Calculated properties

Crystal	Case	Theory	Remark	Minimum C-B bond distance at the defect in the 64-site cell with one k-point [Å]	Mean distance from C to 3 B neighbours for the defect's C with the longer distance to its nearest B, 64-site cell, one k-point [Å]	Total magnetic moment (spin contribution) [μB]
cubic BAs	carbon-carbon pair (C_As–C_As), Cs geometry, charge q = 0	r2SCAN	the structure may be metastable in r2SCAN; further local modes may be missing	1.599	1.624	0